DFT results

r2SCAN ΔSCF run on MgO [Fm-3m], B on Mg's site next to B on Mg's site, charge 0, atom: O with 1 B at 1.49 Å and 4 Mg at 1.98 to 2.29 Å, 1.5 Å from the defect (remark: such values missed their lab check) finished: change in oxygen 1s binding energy from its perfect-crystal value = 0.66 eV, initial-state O 1s binding-energy shift with respect to the pristine crystal = 0.52 eV, ΔE_B(O 1s) due to final-state effects (vs. the pristine host) = 0.14 eV
DFT (r2SCAN) run on interstitial H near the interface of amorphous Al2O3 on amorphous SiO2, 0.7 Å into the amorphous SiO2 from interface 1, bonded to 1 O at charge +1, bonded to 2 Al at charge -1 (remark: one site in one model; shallow levels aren't counted; its depth differs with its charge) finished: stable charge state at the VBM of amorphous Al2O3 = 1 e, thermodynamically stable charge state for E_F at the a-Al2O3 CBM = -1 e